DFT results

Calculations on KBBr4 (Pmn21) with r2SCAN+rVV10 yield a ΔE(VB1–VB2) of 0.00 eV.

With r2SCAN+rVV10, we obtain for Na2CaPbCl6 (R3) a ΔE(VB1–VB2) of 0.68 eV.

With r2SCAN+rVV10, we obtain for Cs2PtBr2F4 (I4/mmm) a ΔE(VB1–VB2) of 0.00 eV.

Calculations on Ag5ClF4 (I4/m) with DFT (r2SCAN) yield a ΔE(VB1–VB2) of 0.02 eV.

Calculations on C24H19NO5S (P1) with r2SCAN+rVV10 yield a ΔE(VB1–VB2) of 0.27 eV.

With DFT (r2SCAN), we obtain for NaPb2IO6 (Fm-3m) a ΔE(VB1–VB2) of 0.00 eV.

With DFT (r2SCAN), we obtain for Na8Ga2O7 (P21/c) a ΔE(VB1–VB2) of 0.00 eV.

Calculations on K3GeO3(NH2) (P-1) with DFT (r2SCAN) yield a ΔE(VB1–VB2) of 0.00 eV.

Calculations on Na(NH3)2NH2 (C2221) with r2SCAN+rVV10 yield a ΔE(VB1–VB2) of 0.00 eV.

Calculations on PbHgBr2 (R-3m) with r2SCAN+rVV10 yield a ΔE(VB1–VB2) of 1.69 eV.

Calculations on NdMoBO6 (P21/c) with DFT (r2SCAN) yield a ΔE(VB1–VB2) of 0.00 eV.

Calculations on HoErO2S (P3m1) with DFT (r2SCAN) yield a ΔE(VB1–VB2) of 0.00 eV.

With r2SCAN+rVV10, we obtain for C2H10Cl2N2 (P21/c) a ΔE(VB1–VB2) of 0.07 eV.

Calculations on (CNS3Br)(AsF6) (P-1) with r2SCAN+rVV10 yield a ΔE(VB1–VB2) of 0.85 eV.

With DFT (r2SCAN), we obtain for RbPmMo2O8 (P-3m1) a ΔE(VB1–VB2) of 0.00 eV.

Calculations on C14H11IN2S (P-1) with r2SCAN+rVV10 yield a ΔE(VB1–VB2) of 0.12 eV.